Calculated properties

* W monomer at an A step (square microfacet) on Rh(111): r2SCAN+rVV10 (remark: this method missed its lab check on metal adatoms; the adatom is metastable, as it's lower once it enters or rearranges the surface; the slab's magnetism may be an artefact) adsorption energy at the step foot, relative to the free atom (negative = bound) -7.850 eV